| Compound | Symmetry | Case | Method | Remark | Result |
|---|---|---|---|---|---|
| ordered In<sub>0.75</sub>Ga<sub>0.25</sub>Te | Cmmm, #65 | neutral missing indium atom (v<sub>In</sub>) (site 1 of 2), 32-atom cell | r2SCAN+SOC | - | near-Fermi-level density of states (DOS, window half-width ≈ 0.4 eV) 0.368 states/eV per atom |
| Ir1 Rh6 Sc1 | Fm-3m, #225 | neutral iridium-on-rhodium antisite defect (Ir<sub>Rh</sub>), 32-atom cell | DFT-LDA | - | near-Fermi-level density of states (DOS, window half-width ≈ 0.4 eV) 0.923 states/eV per atom |
| YCu4Ga6 | P-6m2 | Si substituting for Ga (12-fold site), 8.33% Si | r2SCAN meta-GGA | - | near-Fermi-level density of states (DOS, window half-width ≈ 0.4 eV) 0.286 states/eV per atom |
| Co2Hf3Si4 | C2/m | neutral Co vacancy, 27-atom cell | HSE06 hybrid DFT | - | near-Fermi-level density of states (DOS, window half-width ≈ 0.4 eV) 0.359 states/eV per atom |
| Ga2 Rh1 Sc3 | P4/mmm, #123 | neutral scandium-on-gallium antisite defect (Sc<sub>Ga</sub>), 24-atom cell | HISS | - | near-Fermi-level density of states (DOS, window half-width ≈ 0.4 eV) 0.516 states/eV per atom |
| Bi2 Na1 | Fd-3m, #227 | germanium-for-bismuth substitution (Ge<sub>Bi</sub>), 1 in 16 | DFT (PBEsol) | doubtful | near-Fermi-level density of states (DOS, window half-width ≈ 0.4 eV) 0.284 states/eV per atom |
| Al4 Cu5 | I4/mmm, #139 | palladium-for-copper substitution (Pd<sub>Cu</sub>) (next to 4 Al and 8 Cu), 1 in 15 | AM05 | - | near-Fermi-level density of states (DOS, window half-width ≈ 0.4 eV) 0.266 states/eV per atom |
| Ga1 Mn1 Ni1 Ru1 | F-43m, #216 | - | DFT-LDA | - | near-Fermi-level density of states (DOS, window half-width ≈ 0.4 eV) 0.793 states/eV per atom; spin polarization near the Fermi level 37.33 %; maximum spin magnetic moment on a single atom 2.987 Bohr magnetons; spin-orbit-induced magnetic anisotropy energy (positive for an easy axis) 0.000 meV atom⁻¹; uniaxial magnetocrystalline anisotropy constant K<sub>u</sub> (positive for easy axis) 0.000 MJ/m³; local orbital moment on the most magnetic species 0.038 Bohr magnetons |
| Au2 Cu1 Te4 | C2/m, #12 | neutral boron in an interstitial position (B<sub>i</sub>), 28-atom cell | DFT (PBEsol) | - | near-Fermi-level density of states (DOS, window half-width ≈ 0.4 eV) 0.467 states/eV per atom |
| Au1 Cu2 Hf3 Zn3 | P31m, #157 | tantalum-for-hafnium substitution (Ta<sub>Hf</sub>), 1 in 9 | r2SCAN+D3(BJ) | - | near-Fermi-level density of states (DOS, window half-width ≈ 0.4 eV) 0.514 states/eV per atom |
| Ni3Al2 | Fdd2 | Pt substituting for Ni (site 1 of 2), 1 in 18 | DFT-LDA | - | near-Fermi-level density of states (DOS, window half-width ≈ 0.4 eV) 0.612 states/eV per atom |
| BaPtAl2 | R3m | - | r2SCAN meta-GGA | - | near-Fermi-level density of states (DOS, window half-width ≈ 0.4 eV) 0.648 states/eV per atom |